{"compound": "trigonal YGeTaO₆", "space_group": "No. 149", "system": "-3% (0001) biaxial strain, out-of-plane dimension fixed", "method": "r2SCAN meta-GGA", "mean nearest-neighbour (NN) spacing [Å]": 1.924, "smallest first-neighbour distance of oxygen [Å]": 1.872, "maximum distance from O to its first-shell neighbors [Å]": 1.963}
{"compound": "trigonal Ge₃S₂Te₄", "space_group": "No. 156", "system": "constrained to the Hf₃S₂Te₄ lattice", "method": "r2SCAN+D3(BJ)", "mean nearest-neighbour (NN) spacing [Å]": 2.701, "average distance from the Ge site to the atoms in its nearest-neighbour shell [Å]": 2.689}